According to harmonic transition-state theory on r²SCAN+rVV10//rev-vdW-DF2, the reaction Ru(OH)* + H* → Ru* + H2O* on Ru(10-15) (remark: the same calculation in rev-vdW-DF2 missed its lab check on barriers; the saddle is only one stage's, and another may be higher; DFT didn't follow the whole path) has a log10 of the forward rate constant in s⁻¹ (200 °C, per site at unit coverages) of -2.9, a log10 of the forward rate constant in s⁻¹ (300 °C, per site at unit coverages) of 0.0, a log10 of the forward rate constant in s⁻¹ (400 °C, per site at unit coverages) of 2.0 and a log10 of the backward rate constant in s⁻¹ (300 °C, per site at unit coverages) of 7.4.
At the harmonic transition-state theory on optB88-vdW//rev-vdW-DF2 level, the elementary step Ir(CH2CHCCH2)* + * → Ir* + CH2CHCCH2* on Ir(111) (remark: the same calculation in rev-vdW-DF2 missed its lab check on barriers) shows a log10 of the forward rate constant in s⁻¹ (200 °C) of 6.9, a log10 of the forward rate constant in s⁻¹ (300 °C) of 7.8, a log10 of the forward rate constant in s⁻¹ (400 °C) of 8.5 and a log10 of the backward rate constant in s⁻¹ (300 °C, per site at unit coverages) of 8.0.
According to harmonic transition-state theory on optB88-vdW//rev-vdW-DF2, NH2N* dissociation to NH2* + N* at the (321) surface of molybdenum (remark: the same calculation in rev-vdW-DF2 missed its lab check on barriers) has a log10 of the forward rate constant in s⁻¹ (200 °C) of 9.1, a log10 of the forward rate constant in s⁻¹ (300 °C) of 9.9, a log10 of the forward rate constant in s⁻¹ (400 °C) of 10.4 and a log10 of the backward rate constant in s⁻¹ (300 °C, per site at unit coverages) of -12.0.
At the harmonic transition-state theory on RPBE//rev-vdW-DF2 level, the reaction HF* → F* + H* on Rh(211) shows a log10 of the forward rate constant in s⁻¹ (200 °C) of 7.7, a log10 of the forward rate constant in s⁻¹ (300 °C) of 8.5, a log10 of the forward rate constant in s⁻¹ (400 °C) of 9.1, a log10 of the backward rate constant in s⁻¹ (300 °C, per site at unit coverages) of 4.5 and a log10 of the reaction probability per collision from the gas (300 °C) of -4.9.